crystal; case; theory; computed electronic gap of the starting thin slab model, counting surface states [eV]; computed thin-slab band gap including surface states after the reaction step and removal of any gaseous product [eV]
α-cristobalite SiO2(101) with 4.9 single silanols per nm²; "etch step (*NH)2(*O)SiF + HF(g) + H2O(g) → (*NH)2SiF2 + *OH + H2O(g) (HF breaking the Si-O back bond, with H2O as the proton's relay; NH in place of two of the site's O neighbours), 1.63 nm² cell"; r2SCAN+rVV10; 5.85; 5.86